First-principles data

A neutral Pt vacancy defect (Vac<sub>Pt</sub>) (site 4 of 4) in Mn<sub>3</sub>Pt<sub>5</sub> [P2/m] (32-atom cell) was studied in r2SCAN meta-GGA, where its DOS within ~0.4 eV of E<sub>F</sub> equals 0.503 states/eV per atom, its net spin magnetic moment per cell equals 0.016 μ_B and its maximum spin magnetic moment on a single atom equals 4.182 μ_B. Within DFT (PBEsol), the (001) facet of TiPdP [Pnma] (14.6 Å film) is found to have an average distance from each atom to its closest neighbor of 2.430 Å, a film thickness t from the outermost nuclear positions of 13.08 Å and a shortest interatomic distance d<sub>min</sub> of 2.346 Å. The (100) surface of YZrAs [I4/mmm] (4.0 Å film) was studied in HSE06 hybrid DFT, where its workfunction equals 3.48 eV. Within r2SCAN meta-GGA, Cd<sub>2</sub>SnSe<sub>3</sub>S [P1] is found to have a CBM effective mass of 0.16 m_0. The (11-20) facet of Sc<sub>4</sub>GaC<sub>2</sub>Sb [P-6m2] (5.0 Å film) was studied in r2SCAN meta-GGA, where its DOS within ~0.2 eV of E<sub>F</sub> equals 0.312 states/eV per atom. Ti6MoWFe4 [I4/mmm] was studied in EAM (force field), where its speed of sound (shear waves, polycrystal) equals 2.974 km/s and its Debye temperature Θ<sub>D</sub> from the average sound velocity equals 402.3 K. Ga substituting for Zn in ZnTiF6 [R-3] (1 in 4) was studied in r2SCAN+D3(BJ)-ATM, where its net spin magnetic moment per cell equals 1 μ_B and its maximum spin magnetic moment on a single atom equals 0.266 μ_B. Within DFT (PBEsol), a neutral native In interstitial (In<sub>i</sub>) in Y<sub>3</sub>Rh<sub>4</sub>In<sub>7</sub> [P-1] (28-atom cell) is found to have a DOS within ~0.4 eV of E<sub>F</sub> of 0.507 states/eV per atom.